Simulation summary

Calculations on calcium magnesium zinc phosphide (CaMgZnP2) in No. 10 with HSE06 with spin-orbit coupling yield a difference between the direct and fundamental band gaps (HSE06+SOC) of 0.16 eV and a spin–orbit lowering of the HSE06 gap Eg of 0.01 eV. With HSE06 with spin-orbit coupling, we obtain for Cu2GaBTe4 in I-42m a difference between the direct and fundamental band gaps (HSE06+SOC) of 0.05 eV and a spin–orbit lowering of the HSE06 gap Eg of 0.23 eV.